Within r²SCAN, an O atom (bonded to 1 In and 3 Zn; 3.20 Å from the defect) at an O vacancy (charge +2; the missing O was bonded to 4 Zn; nearest metals Zn at 2.0 Å, Zn at 2.1 Å, Zn at 2.2 Å, Zn at 2.8 Å and Zn at 3.3 Å) in amorphous In-Ga-Zn oxide (In:Ga:Zn = 1:1:4) (remark: such values missed their lab check; a learned potential made the glass) is found to have a nuclear quadrupole coupling constant C_Q of ¹⁷O of 3.98 MHz and an EFG tensor asymmetry of 0.64.

perovskite-phase SrTiO₃ with 1 indium and 1 tantalum co-substituted for titanium in every 4 formula units (most stable configuration found, fully relaxed, P1 symmetry, pseudocubic a ≤ b ≤ c) was studied in r2SCAN+rVV10 (remark: not checked against measurements; omits the quantum motion that keeps real SrTiO3 non-polar; includes local shifts around the defects), where its mean Ti polar displacement along the a axis equals 0.079 Å, its average b-axis polar displacement of titanium atoms equals 0.079 Å and its mean Ti polar displacement along the c axis equals 0.007 Å.